Simulation summary

NiPd₉Fe₂ (P4/mmm, No. 123) by r2SCAN+rVV10 -> N(E) within ~0.4 eV of EF 0.814 states/eV per atom, degree of spin polarisation around EF -46.37 %, largest local spin magnetic moment μ_spin 3.558 Bohr magnetons
CuPt₆Sb (Fm3̄m, No. 225), bismuth-for-antimony substitution, substitution level 1/4 by hybrid DFT (HSE06) -> N(E) within ~0.4 eV of EF 0.494 states/eV per atom